Calculated properties

RPBE predicts that the (001) surface of Co3Ge2Si (space group P1) has an adsorption energy of H by RPBE of 0.01 eV, an adsorption energy of O by RPBE of 0.38 eV and an adsorption energy of H less that of O by RPBE of -0.36 eV.
RPBE gives a Bi2PtCa(101) slab (space group P4/nmm, No. 129) an adsorption energy of H by RPBE of -0.122 eV, an adsorption energy of CO by RPBE of -0.87 eV and an adsorption energy of H less that of CO by RPBE of 0.75 eV.